tetragonal Sc₃Cu₃SiSe₈ (space group No. 81)
functional: HSE06
volume per atom: 25.1 Å³/atom

tetragonal Cr₃Sr₂As₂O₂ (space group No. 119), at 12 GPa
functional: mBEEF
volume per atom: 15.1 Å³/atom

monoclinic InSc₂Cd (space group No. 12)
functional: PBEsol
volume per atom: 21.4 Å³/atom

monoclinic Ga₈P₃As₄Sb (space group No. 6)
functional: HSE06
volume per atom: 22.6 Å³/atom

orthorhombic TiLi₂K₂Se₄ (space group No. 21)
functional: HSE06
volume per atom: 27.6 Å³/atom

orthorhombic Sc₂S₂Te (space group No. 71), +4.5% biaxial strain in the (100) plane
functional: LDA
volume per atom: 24.9 Å³/atom

monoclinic Al₂In₃N₃P₂ (space group No. 8)
functional: r2SCAN
volume per atom: 16.7 Å³/atom

orthorhombic Ag₅CuPt₂La₄ (space group No. 42)
functional: PBEsol
volume per atom: 22.7 Å³/atom